{"compound": "Ti4WCo3", "space_group": "P4/mmm", "system": "Hf substituting for Ti (next to 4 Co, 6 Ti and 4 W), 1 in 16", "method": "BEEF-vdW", "density of states within about 0.4 eV of the Fermi level [states/eV per atom]": 1.060}
{"compound": "Sn7Co3", "space_group": "Im-3m", "system": "Cd on the Sn site (7-fold site), 1-in-28 replacement", "method": "DFT (PBEsol)", "density of states within about 0.4 eV of the Fermi level [states/eV per atom]": 0.446}
{"compound": "AlRu2Nb", "space_group": "Fm-3m", "system": "Pb on the Nb site, 1-in-8 replacement", "method": "DFT (r2SCAN)", "density of states within about 0.4 eV of the Fermi level [states/eV per atom]": 0.263}
{"compound": "MgRh2Zn3Si2", "space_group": "P3m1", "system": "neutral Si vacancy (site 1 of 2), 32-atom cell", "method": "DFT (r2SCAN)", "density of states within about 0.4 eV of the Fermi level [states/eV per atom]": 0.281}
{"compound": "pyrochlore Ru2Ca2O7", "system": "Lu on the Ca site, 1-in-8 replacement", "method": "DFT (PBEsol)", "density of states within about 0.4 eV of the Fermi level [states/eV per atom]": 0.593}
{"compound": "MnIr3", "space_group": "I4/mmm", "system": "Fe substituting for Mn, 1 in 8", "method": "DFT (PBEsol)", "density of states within about 0.4 eV of the Fermi level [states/eV per atom]": 0.915, "spin polarisation near the Fermi level [%]": -2.12, "net spin moment of the cell [μB]": 0.288, "largest spin moment on one atom [μB]": 2.490}
{"compound": "VB3", "space_group": "R-3m", "system": "neutral vanadium vacancy defect, 32-atom host supercell", "method": "DFT (PBEsol)", "density of states within about 0.4 eV of the Fermi level [states/eV per atom]": 0.290}
{"compound": "RuIrO4", "space_group": "I41md", "method": "HSEsol+SOC", "density of states within about 0.4 eV of the Fermi level [states/eV per atom]": 0.308}
{"compound": "Ta4WRu3", "space_group": "I4/mmm", "system": "neutral Ta vacancy, 32-atom cell", "method": "r2SCAN-L", "density of states within about 0.4 eV of the Fermi level [states/eV per atom]": 0.596}
{"compound": "Ir4LaB4", "space_group": "P42/n", "method": "r2SCAN+SOC", "density of states within about 0.4 eV of the Fermi level [states/eV per atom]": 0.307}
{"compound": "Sc3MgS", "space_group": "Pm-3m", "system": "Se on the S site, 25% Se substitution", "method": "v2-sregTM", "density of states within about 0.4 eV of the Fermi level [states/eV per atom]": 0.854}
{"compound": "Mo2WNbSe8", "space_group": "Cm", "method": "DFT (r2SCAN)", "density of states within about 0.4 eV of the Fermi level [states/eV per atom]": 0.310}
{"compound": "Co3Si", "space_group": "P63/mmc", "system": "Rh substituting for Co, 1 in 18", "method": "BLYP", "density of states within about 0.4 eV of the Fermi level [states/eV per atom]": 1.260}
{"compound": "Ti2NbC3", "space_group": "P-3m1", "method": "BLYP", "density of states within about 0.4 eV of the Fermi level [states/eV per atom]": 0.285}
{"compound": "Zr3CN", "space_group": "R3m", "system": "Hf on the Zr site (next to 3 N), 1-in-21 replacement", "method": "DFT (LDA)", "density of states within about 0.4 eV of the Fermi level [states/eV per atom]": 0.558}
{"compound": "VCo2Ga3", "space_group": "P4/mmm", "method": "DFT (r2SCAN)", "density of states within about 0.4 eV of the Fermi level [states/eV per atom]": 0.569}